formula	case	method	remark	IR band intensity per simulation cell (electric field along the surface normal) [km/mol]
(101) surface of α-cristobalite SiO₂ with 4.9 Q³ silanols/nm²	band of the Ge-O stretch of O bonded to Ge and Hf (mixed with the Hf-O stretch of O bonded to Ge and Hf; one mode per cell) at the reacting site after the step Ge-O-H* + HfCl4 → Ge-O-HfCl3* + HCl (earlier: GeCl4 binds at O-H and loses Cl as HCl, then H2O replaces the grafted group's Cl with OH, releasing HCl (three times)), 1.6 nm² cell	r2SCAN+rVV10	not checked against measurements; the product may have lower forms	50